| compound | symmetry | system | functional | remark | surface formation energy [J m⁻²] |
|---|---|---|---|---|---|
| AcAt3 | P63/m | (0001) surface, 7.4 Å film | r²SCAN | - | 0.28 |
| WP4 | C2/c | (001) surface, 5.4 Å film | rMS-RPBEl | doubtful: it includes the strain energy of another functional's geometry | 0.99 |
| TiAl5(010) | C2/m, no. 12 | d_slab = 8.5 Å | r²SCAN | - | 0.90 |
| Sc2SiSe(001) | Cmcm, no. 63 | d_slab = 7.4 Å | LDA | doubtful: it includes the strain energy of another functional's geometry | 1.49 |
| Cu2ZnSiSSe3 | Cm | (010) surface, 3.8 Å film | r²SCAN | - | 0.47 |
| Sb3Te2 | R-3m | (11-20) surface, 10.5 Å film | SCAN+rVV10 | doubtful: it includes the strain energy of another functional's geometry | 0.56 |
| TiCo4Ge6(100) | I-42m, no. 121 | d_slab = 9.1 Å | PBEsol | - | 1.88 |
| NbPdSi(010) | Pnma, no. 62 | d_slab = 9.4 Å | optB86b-vdW | doubtful: it includes the strain energy of another functional's geometry | 2.61 |
| Tl4SSe(010) | C2/m, no. 12 | d_slab = 6.5 Å | r²SCAN | - | 0.23 |
| Co3Zn(110) | P4/mmm, no. 123 | d_slab = 3.6 Å | r²SCAN | - | 2.04 |
| GdPtP | P-6m2 | (11-20) surface, 10.3 Å film | PBEsol | - | 1.56 |
| La3Pt3Ni(100) | Imm2, no. 44 | d_slab = 6.0 Å | PET-OMat-S (machine-learned potential) | - | 1.04 |
| Nb2W3Mo4(10-10) | P-3m1, no. 164 | d_slab = 7.7 Å | HSE06 | doubtful: it includes the strain energy of another functional's geometry | 3.56 |
| Sc5Co4Pd | P4/mmm | (110) surface, 8.7 Å film | r2SCAN+rVV10 | - | 2.02 |
| HgAsP(11-20) | R3m, no. 160 | d_slab = 5.1 Å | LDA | doubtful: it includes the strain energy of another functional's geometry | 0.46 |
| TaPd5Al4(110) | P4/mmm, no. 123 | d_slab = 6.3 Å | PET-OMat-S (machine-learned potential) | - | 1.30 |
| Al2MoO6(001) | P4_2/mnm, no. 136 | d_slab = 4.3 Å | r2SCAN-L | doubtful: it includes the strain energy of another functional's geometry | 1.93 |
| CaRu4Sn6(001) | I-42m, no. 121 | d_slab = 4.9 Å | r2SCAN+SOC | - | 1.42 |
| Ca2RuSi2(010) | C2/m, no. 12 | d_slab = 8.5 Å | optPBE-vdW | doubtful: it includes the strain energy of another functional's geometry | 1.29 |
| Ni3Sn | P63/mmc | (10-10) surface, 13.6 Å film | r2SCAN+rVV10 | doubtful: it includes the strain energy of another functional's geometry | 1.77 |
| orthorhombic MnNiGe(010) | - | d_slab = 7.3 Å | LDA | doubtful: it includes the strain energy of another functional's geometry | 2.38 |
| WCr4 | I4/m | (110) surface, 13.7 Å film | MACE-MPA-0 (machine-learned potential) | - | 3.37 |
| L12 ScRh3(311) | - | d_slab = 7.0 Å | r²SCAN | - | 2.32 |
| RuRh2 | P-3m1 | (11-20) surface, 5.3 Å film | BLYP | doubtful: it includes the strain energy of another functional's geometry | 1.98 |
| MnNiSn(110) | F-43m, no. 216 | d_slab = 6.1 Å | r2SCAN+rVV10 | - | 1.56 |
| Ca2ZnGa6(110) | C2/m, no. 12 | d_slab = 20.1 Å | r²SCAN | - | 0.84 |
| CaRuGa2(010) | Pnma, no. 62 | d_slab = 10.2 Å | r²SCAN | - | 1.14 |
| Sn5Se5S(010) | C2/m, no. 12 | d_slab = 8.7 Å | PET-OMAD-S (machine-learned potential) | - | 0.27 |
| Ti2CrZn(110) | P4/mmm, no. 123 | d_slab = 4.3 Å | r2SCAN+rVV10 | - | 2.36 |
| Mg5Cu(10-10) | P-62m, no. 189 | d_slab = 13.8 Å | TM | doubtful: it includes the strain energy of another functional's geometry | 1.04 |
| Rb2PdH4 | P42/mnm | (100) surface, 14.5 Å film | HSE06 | - | 0.18 |
| Al5NAs4(010) | Cm, no. 8 | d_slab = 3.8 Å | PBEsol | - | 0.59 |